Calculated properties

r2SCAN with semicore states predicts that an O atom (bonded to 1 Ga and 2 Zn at 1.80 to 1.97 Å) in amorphous Ga-Zn oxide (Ga:Zn = 2:1) (defect-free, quenched sample 3) (remark: such values missed their lab check; a learned potential made the glass) has a ¹⁷O quadrupole coupling C_Q (eQV_zz/h) of 5.72 MHz. LAK on r2SCAN geometries gives an O atom (bonded to 1 Ga and 2 Zn; 2.91 Å from the defect) at an O vacancy (charge +2; the missing O was bonded to 2 Ga and 1 Zn; nearest metals Zn at 1.8 Å, Ga at 2.0 Å, Ga at 2.4 Å, Ga at 3.0 Å and Zn at 3.2 Å) in gallium zinc oxide (amorphous, 1 Ga per 1 Zn) (remark: such values missed their lab check; a learned potential made the glass) a ¹⁷O quadrupole coupling C_Q (eQV_zz/h) of 5.48 MHz. LAK on r2SCAN geometries predicts that an O atom (bonded to 1 In and 2 Ga at 1.82 to 2.14 Å) in indium gallium oxide (amorphous, 1 In per 5 Ga) (defect-free, quenched sample 8) (remark: such values missed their lab check; a learned potential made the glass) has a ¹⁷O quadrupole coupling C_Q (eQV_zz/h) of 4.94 MHz. DFT (r2SCAN) gives an O atom (bonded to 4 Zn; 3.78 Å from the defect) at interstitial H (charge +1; as a hydroxyl; nearest metals Zn at 2.2 Å, Ga at 2.5 Å, Zn at 2.5 Å, Zn at 2.9 Å and Ga at 3.0 Å) in gallium zinc oxide (amorphous, 1 Ga per 2 Zn) (remark: such values missed their lab check; a learned potential made the glass) a ¹⁷O quadrupole coupling C_Q (eQV_zz/h) of 2.65 MHz and a quadrupolar asymmetry parameter ηQ of 0.67. HSE06 on r2SCAN geometries predicts that an O atom (bonded to 3 In; 3.40 Å from the defect) at an O vacancy (charge +2; the missing O was bonded to 3 In and 1 Ga; nearest metals In at 2.3 Å, Ga at 2.4 Å, In at 2.6 Å, In at 2.8 Å and In at 3.8 Å) in indium gallium oxide (amorphous, 1 In per 1 Ga) (remark: such values missed their lab check; a learned potential made the glass) has a ¹⁷O quadrupole coupling C_Q (eQV_zz/h) of 4.04 MHz. r2SCAN with semicore states predicts that an O atom (bonded to 2 Ga and 1 Zn at 1.83 to 1.91 Å) (the higher in coupling of 2 such) in gallium zinc oxide (amorphous, 5 Ga per 1 Zn) (defect-free, quenched sample 6) (remark: such values missed their lab check; a learned potential made the glass) has a ¹⁷O quadrupole coupling C_Q (eQV_zz/h) of 5.09 MHz. LAK on r2SCAN geometries gives an O atom (bonded to 3 In and 1 Zn; 3.96 Å from the defect) at an O vacancy (charge +2; the missing O was bonded to 4 In; nearest metals In at 1.7 Å, In at 2.5 Å, In at 2.7 Å, In at 2.7 Å and Zn at 3.5 Å) in indium zinc oxide (amorphous, 1 In per 1 Zn) (remark: such values missed their lab check; a learned potential made the glass; the structure isn't a minimum in HSE06) a ¹⁷O quadrupole coupling C_Q (eQV_zz/h) of -2.57 MHz. LAK on r2SCAN geometries gives an O atom (bonded to 4 In at 2.07 to 2.25 Å) in indium gallium oxide (amorphous, 3 In per 1 Ga) (defect-free, quenched sample 6) (remark: such values missed their lab check; a learned potential made the glass) a ¹⁷O quadrupole coupling C_Q (eQV_zz/h) of 2.67 MHz. HSE06 on r2SCAN geometries predicts that an O atom (bonded to 3 In; 2.65 Å from the defect) at an O vacancy holding two H (charge +2; as one H on metal and a hydroxyl; the missing O was bonded to 3 In and 1 Zn; nearest metals In at 2.1 Å, In at 2.1 Å, In at 2.6 Å, Zn at 2.9 Å and In at 3.2 Å) in indium zinc oxide (amorphous, 2 In per 1 Zn) (remark: such values missed their lab check; a learned potential made the glass) has a ¹⁷O quadrupole coupling C_Q (eQV_zz/h) of 5.49 MHz. DFT (r2SCAN) predicts that an O atom (bonded to 2 Ga and 1 Zn; 3.46 Å from the defect) at interstitial H (charge -1; as a hydroxyl; nearest metals Zn at 2.3 Å, Zn at 2.4 Å, Ga at 2.5 Å, Ga at 2.6 Å and Zn at 2.7 Å) in a-InGaZnO (In:Ga:Zn = 2:3:1) (remark: such values missed their lab check; a learned potential made the glass; metals trap two of the electrons, and in HSE06 such forms are almost never as stable as charge +1) has a ¹⁷O quadrupole coupling C_Q (eQV_zz/h) of 6.17 MHz and a quadrupolar asymmetry parameter ηQ of 0.11. LAK on r2SCAN geometries predicts that an O atom (bonded to 3 In and 1 Ga; 2.58 Å from the defect) at an O vacancy (charge 0; the missing O was bonded to 1 In and 2 Ga; nearest metals Ga at 1.5 Å, In at 1.9 Å, Ga at 2.4 Å, In at 3.2 Å and Ga at 3.6 Å) in amorphous In-Ga oxide (In:Ga = 1:2) (remark: such values missed their lab check; a learned potential made the glass) has a ¹⁷O quadrupole coupling C_Q (eQV_zz/h) of 3.55 MHz. LAK on r2SCAN geometries predicts that an O atom (bonded to 3 In and 1 Zn; 3.11 Å from the defect) at an O vacancy holding two H (charge +2; as one H on metal and a hydroxyl; the missing O was bonded to 3 In; nearest metals In at 1.9 Å, In at 2.2 Å, In at 2.7 Å, In at 3.1 Å and In at 3.3 Å) in indium zinc oxide (amorphous, 5 In per 1 Zn) (remark: such values missed their lab check; a learned potential made the glass) has a ¹⁷O quadrupole coupling C_Q (eQV_zz/h) of 2.07 MHz.